Computed values

| Compound | Symmetry | Case | Method | Remark | Result | experimental value |
|---|---|---|---|---|---|---|
| Ge$_8$S$_3$Se$_4$Te | Cm, monoclinic | Sb$_\text{Se}$ center (site 2 of 4), site fraction 1/12 | HSE06 | doubtful: it includes the strain energy of another functional's geometry | substitution energy E$_{sub}$ 1.12 eV | - |
| (001)-oriented ScRu$_4$Sn$_6$ surface | I$\bar{4}$2m, tetragonal | 4.9 Å slab | HSE06 | - | WF 4.57 eV | - |
| AgSe$_2$NbO$_7$ | Cmcm, orthorhombic | Bi$_\text{Se}$ center, site fraction 1/8 | HSE06+D3(BJ) | - | substitution energy E$_{sub}$ -0.15 eV | - |
| Y$_2$VO$_5$ | C2/c, monoclinic | W$_\text{Y}$ center (6-fold site), site fraction 1/8 | SCAN+rVV10 | - | M$_{tot}$ per cell 7 Bohr magnetons; largest local spin magnetic moment μ$_{spin}$ 1.519 Bohr magnetons | - |
| Ba4ZnO | Cmcm | - | vdW-DF2 | doubtful: it includes the strain energy of another functional's geometry | E$_f$ -1.04 eV atom⁻¹ | - |
| (10$\bar{1}$0)-oriented SrIn$_5$ surface | P6/mmm, hexagonal | 17.9 Å slab | HSEsol | - | calculated bandgap energy 0.00 eV | - |
| Mo4SSe6Te | P3m1 | neutral Te interstitial, 48-atom cell | r2SCAN-L | doubtful: the cells may differ in a second way, such as a distortion that only some of them made, so their differences needn't come from the stated change | calculated energy gap between occupied and unoccupied states 0.000 eV | - |
| Ba$_2$UMnS$_5$O | I4mm, tetragonal | - | HSE06 | - | CBM effective mass 1.55 m_0 | - |
| Mg2Ir2Al | Immm | (010) surface, 5.6 Å film | r²SCAN | - | calculated bandgap energy 0.00 eV | - |
| calcium tellurate | P2/c, monoclinic | Sb$_\text{Ca}$ center, site fraction 1/8 | PET-OMAD-S+D3(BJ) (machine-learned potential) | - | substitution energy E$_{sub}$ 4.42 eV | - |
| FeCoPd6 | P4/mmm | Ir substituting for Co, 1 in 4 | PBEsol | - | density of states N(E) averaged over approximately E$_F$ ± 0.4 eV 1.232 states/eV per atom; spin polarization ratio near the Fermi energy -45.68 %; M$_{tot}$ per cell 26.97 Bohr magnetons; largest local spin magnetic moment μ$_{spin}$ 3.252 Bohr magnetons | - |
| Ca$_3$PdGa$_3$Ge$_2$ | P31m, trigonal | Al$_\text{Ge}$ center, site fraction 1/6 | PBEsol | - | density of states N(E) averaged over approximately E$_F$ ± 0.4 eV 0.387 states/eV per atom | - |
| Sc$_8$Si$_3$Te$_4$Se | R$\bar{3}$m, rhombohedral | Bi$_\text{Sc}$ center (next to 3 Si and 3 Te), site fraction 1/16 | optB88-vdW | doubtful: it includes the strain energy of another functional's geometry | substitution energy E$_{sub}$ 2.77 eV | - |
| 2Ha-tantalum(IV) selenide | - | O$_\text{Se}$ center, site fraction 1/16 | HSE06+D3(BJ) | doubtful: the cells may differ in a second way, such as a distortion that only some of them made, so their differences needn't come from the stated change | density of states N(E) averaged over approximately E$_F$ ± 0.4 eV 0.454 states/eV per atom | - |
| PtNi3Zn4 | Pmmm | neutral Ni vacancy (next to 2 Ni, 2 Pt and 8 Zn), 32-atom cell, from the pure elements | PBEsol | - | formation enthalpy 1.09 eV | - |
| MgAu$_2$O$_4$ | C2/c, monoclinic | neutral Au$_\text{Mg}$ center, 28 atoms/cell | r2SCAN+D4 | - | M$_{tot}$ per cell 1 Bohr magnetons; largest local spin magnetic moment μ$_{spin}$ 0.479 Bohr magnetons | - |
| (100)-oriented Sr$_2$NbO$_4$ surface | I4/mmm, tetragonal | 10.0 Å slab | r²SCAN | - | surface energy per unit area 1.08 J m⁻² | - |
| AuInSn2 | R3m | - | PET-OMAD-S (machine-learned potential) | doubtful: it relaxed to a cell whose proportions differ from the given one's by over 8% | elastic stiffness c44 11.80 GPa; polycrystalline Poisson's ratio ν (Hill average) 0.437; speed of sound (longitudinal, polycrystalline) 2.599 km s⁻¹; transverse elastic wave velocity in the polycrystal 0.867 km s⁻¹; elastic Debye temperature θ$_D$ 99.77 K | - |
| chalcopyrite CuInSe2 | I-42d | Zn substituting for Cu, 1 in 10 | HSE06 | - | calculated largest energy gap near the Fermi level 0.649 eV; calculated energy gap between occupied and unoccupied states 0.000 eV | undoped CuInSe2 (chalcopyrite, I-42d): band gap = 1.04 eV |
| Ti$_3$FeRu$_5$Si$_3$ | Imm2, orthorhombic | - | HSE06 | - | calculated bandgap energy 0.95 eV | - |
| Hf$_5$Te$_4$ | I4/m, tetragonal | Sr$_\text{Hf}$ center (13-fold site), site fraction 1/15 | r²SCAN | - | density of states N(E) averaged over approximately E$_F$ ± 0.4 eV 0.602 states/eV per atom | - |
| ZrSn$_3$S$_4$Se$_4$ | C2/m, monoclinic | - | PBEsol | - | E$_f$ -0.60 eV atom⁻¹ | - |
| (10$\bar{1}$0)-oriented Zr$_3$CoAl$_3$Sn$_2$ surface | P$\bar{6}$2m, hexagonal | 12.1 Å slab | HSEsol | - | calculated bandgap energy 0.00 eV | - |
| rhombohedral MgLaSc2Pd4 | R-3m, #166 | - | PET-OMAD-S (machine-learned potential) | without LO-TO splitting | highest Γ-point phonon frequency 312 1/cm | - |
| Mn$_2$Co$_3$Pt$_4$Ni$_3$ | P2/m, monoclinic | Ga$_\text{Pt}$ center (site 3 of 3), site fraction 1/16 | r²SCAN | - | density of states N(E) averaged over approximately E$_F$ ± 0.4 eV 0.818 states/eV per atom; spin polarization ratio near the Fermi energy -48.99 %; M$_{tot}$ per cell 65.97 Bohr magnetons; largest local spin magnetic moment μ$_{spin}$ 3.695 Bohr magnetons | - |
| LiCa2ReO6 | C2/m | neutral O vacancy (2-fold site), 40-atom cell | PBE0-1/3 | - | calculated largest energy gap near the Fermi level 1.867 eV; calculated energy gap between occupied and unoccupied states 0.995 eV; M$_{tot}$ per cell 2 Bohr magnetons; largest local spin magnetic moment μ$_{spin}$ 0.461 Bohr magnetons | - |
| Ca$_2$Ir$_4$InGe$_3$ | P$\bar{4}$m2, tetragonal | - | PET-OMAD-S (machine-learned potential) | - | elastic stiffness c44 34.97 GPa; polycrystalline Poisson's ratio ν (Hill average) 0.374 | - |
| Ir4Ga3Al | P4/mmm | - | PBEsol | - | density of states N(E) averaged over approximately E$_F$ ± 0.4 eV 0.310 states/eV per atom | - |
| (110)-oriented MgNbCo$_2$ surface | Fm$\bar{3}$m, cubic | 4.2 Å slab | LDA | - | density of states N(E) averaged over approximately E$_F$ ± 0.2 eV 1.018 states/eV per atom; largest local spin magnetic moment μ$_{spin}$ 0.000 Bohr magnetons | - |
| calcium pyroselenite | C2/c, monoclinic | neutral V$_\text{O}$ center (site 3 of 3), pure-element reservoirs, 32-atom supercell | MACE-MPA-0 (machine-learned potential) | - | formation enthalpy 2.37 eV | - |
| PtSnS | Pca2$_1$, orthorhombic | - | SevenNet-0 (machine-learned potential) | - | E$_f$ -0.55 eV atom⁻¹ | - |
| Sn$_3$CuO$_4$ | - | F$_\text{O}$ center (next to 4 Sn) in a sheet, site fraction 1/16 | r²SCAN | doubtful | WF 4.42 eV | - |